First-principles data

With PET-OMat-S (machine-learned potential), we obtain for Ni$_6$CoMn (space group #123) (under uniaxial strain of -1% in the [110] direction) a cell volume per atom of 11.0 Å3/atom.